Computed values

formula, space group, method, bulk modulus [GPa]
trirutile-type nickel antimonate, -, r2SCAN, 203
GeIn2Se2, No. 164, r²SCAN+rVV10, 32
potassium ditellurite, No. 14, r2SCAN, 32
SrCa2Pt, Cmcm, r²SCAN+rVV10, 27